DFT results

HZnOF in #62 (+3% shear strain between [100] and [010]) was studied in PBEsol, where its lowest Γ-point phonon frequency excluding acoustic modes (imaginary reported as negative) equals 63.09 cm⁻¹. MgLi2SiTe4 in I-42m (+1% uniaxial strain along [100]) was studied in HSE06, where its calculated energy gap equals 2.25 eV. ordered SnS0.25Se0.75 in #166 (-3.6% uniaxial strain along [1-100]) was studied in vdW-DF-C09 (remark: without LO-TO splitting), where its highest Γ-point phonon frequency equals 209 cm⁻¹. ZrCd6O8 in #225 was studied in MACE-MPA-0 (machine-learned potential), where its GH equals 41.51 GPa, its aggregate Young's modulus Y (VRH) equals 110.5 GPa, its c11 equals 155.2 GPa, its c12 equals 86.55 GPa, its c44 equals 47.10 GPa and its Poisson's ratio νH in the Hill approximation equals 0.332. SnSc2Se in #166 was studied in LDA, where its DOS within ~0.2 eV of EF equals 0.692 states/eV per atom and its average Fermi velocity equals 3.002 10⁵ m/s. Within HSE12, PdLaTe in #187 is found to have a c13 of 50.37 GPa, a c33 of 98.31 GPa, a c44 of 47.16 GPa, a Poisson's ratio νH in the Hill approximation of 0.292, a vL (polycrystal) of 4.122 km/s and an aggregate shear-wave velocity VS of 2.233 km/s. Ir2Ni in #164 (on the lattice of RuIr2) was studied in r2SCAN+rVV10, where its magnetization M equals 0.27 μ_B/atom. BiBa2I in #166 was studied in PET-OMAD-S (machine-learned potential), where its bulk elastic modulus equals 19 GPa. ordered Ba0.5Ca0.5SbN in #115 was studied in rev-vdW-DF2 (remark: doubtful), where its DOS within ~0.2 eV of EF equals 0.424 states/eV per atom. CdZnAgTi in #99 (on the lattice of TiAgZnIn) was studied in PBEsol, where its bulk resistivity × MFP, basal plane equals 9.531 10⁻¹⁶ Ω m² and its c-axis resistivity scaling figure of merit (ρ0λ) equals 12.96 10⁻¹⁶ Ω m². Within PET-OMat-S (machine-learned potential), MgGeAs2 (magnesium germanium arsenide) in #33 is found to have a Debye temperature (elastic) of 283.0 K. InNbO4 in P2/c was studied in r²SCAN, where its formation energy equals -2.56 eV atom⁻¹.